Q: What does r2SCAN+rVV10 give for bcc Na(110)/AlB2-type YbSi₂(112̄1), fit 2?
A: The work of separation W_sep is 1.27 J/m2 and the shortest nearest-neighbour distance across the interface is 2.93 Å.

Task: estimate the r2SCAN+rVV10 result for tetragonal Ti₅Si₄(001)/cubic ErAuSn(100) (remark: this method failed a lab check: work of separation).
Answer: work of separation W_sep 2.90 J/m2

Task: estimate the r2SCAN+rVV10 result for Im-3m Ta(110) on P63/mmc TaS2(0001).
Answer: work of separation W_sep 2.90 J/m2, shortest nearest-neighbour distance across the interface 2.43 Å and ΔΦ (Ta relative to TaS₂) -1.25 eV

Q: What does r2SCAN+rVV10 give for F-43m InP(110) on F-43m InAs(110)?
A: The work of separation W_sep is 1.51 J/m2, the shortest nearest-neighbour distance across the interface is 2.56 Å and the dipole-induced potential shift at the interface is 0.122 eV.

Task: estimate the r2SCAN+rVV10 result for cubic Rb₂S(111)/cubic CoAl₂O₄(111).
Answer: work of separation W_sep 1.29 J/m2, shortest nearest-neighbour distance across the interface 2.17 Å and dipole-induced potential shift at the interface -3.32 eV

Q: What does r2SCAN+rVV10 give for 4H SiC(112̄0)/monoclinic Nb₂O₅(100)?
A: The work of separation W_sep is 2.57 J/m2, the shortest nearest-neighbour distance across the interface is 1.67 Å and the dipole-induced potential shift at the interface is -0.162 eV.

Q: What does r2SCAN+rVV10 give for cubic HfO₂(111)/monoclinic ZnV₂O₆(201)?
A: The work of separation W_sep is 1.07 J/m2, the shortest nearest-neighbour distance across the interface is 1.94 Å and the dipole-induced potential shift at the interface is -1.25 eV.

Q: What does r2SCAN+rVV10 give for tetragonal BaWO₄(001)/orthorhombic In₄Se₃(010)?
A: The work of separation W_sep is 0.258 J/m2, the shortest nearest-neighbour distance across the interface is 2.55 Å and the dipole-induced potential shift at the interface is -0.288 eV.